Simulation summary

Calculations on Mg2Rh4InSn (P4/mmm) with DFT (r2SCAN) yield a shear modulus of 86.0 GPa, a Young's modulus of 219 GPa, a Poisson ratio of 0.27, a density of 9.28 g/cm³, a hydrostatic bulk modulus of 160 GPa and a universal anisotropy index of 0.12.
Calculations on Zr5Ni2Ir (I4/mcm, No. 140) with DFT (r2SCAN) yield an interband ε2 (0.5 eV) of 93, an interband ε2 (0.75 eV) of 68, an interband ε2 (1 eV) of 57, an interband ε2 (1.25 eV) of 42, an interband ε2 (1.5 eV) of 31 and an interband ε2 (2 eV) of 22.
With r2SCAN+rVV10, we obtain for C24H22Cl2N4O6 (P-1) a shear modulus of 5.1 GPa, a Young's modulus of 13.8 GPa, a Poisson ratio of 0.37, a density of 1.62 g/cm³, a hydrostatic bulk modulus of 16.1 GPa and a universal anisotropy index of 7.4.
With hybrid DFT (HSE06), we obtain for Ag3SbSe4 (I-42m, No. 121) a theoretical least direct gap of 0.51 eV, a theoretical band gap with spin-orbit coupling of 0.42 eV and a theoretical least direct gap with spin-orbit coupling of 0.42 eV.
With DFT (r2SCAN), we obtain for CaLa3Zn4 (P4/mmm) a reflectance (450 nm) of 65 %, a reflectance (550 nm) of 62 %, a reflectance (633 nm) of 60 % and a reflectance (650 nm) of 60 %.
With DFT (r2SCAN), we obtain for AgAu5 (Amm2) an interband ε2 (0.5 eV) of 51, an interband ε2 (0.75 eV) of 11, an interband ε2 (1 eV) of 4.6, an interband ε2 (1.25 eV) of 2.7, an interband ε2 (1.5 eV) of 2.2 and an interband ε2 (2 eV) of 2.4.
With DFT (r2SCAN), we obtain for CrCoNi3 (P21/m, No. 11) a theoretical band gap of 0.00 eV.
Calculations on Ta2AuC (R-3m, No. 166) with DFT (r2SCAN) yield an energy of formation of -0.48 eV per atom.
With r2SCAN+U+rVV10, we obtain for FeIBr (P-1) a distance to the next valence band of its spin of 0.21 eV.
With DFT (r2SCAN), we obtain for Li2Pb3PuS6 (C2/m, No. 12) a volume of 23.6 Å³ per atom.
Calculations on YNiAl11 (C2/m, No. 12) with DFT (r2SCAN) yield an elastic constant (C44) of 50.2 GPa, an elastic constant (C55) of 36.5 GPa, an elastic constant (C66) of 33.9 GPa, an elastic constant (C15) of -2.9 GPa, an elastic constant (C25) of -8.6 GPa and an elastic constant (C35) of 3.4 GPa.
Calculations on Sc3Np(BO3)4 (R3, No. 146) with r2SCAN+U yield a net moment of 0.20 μB per atom.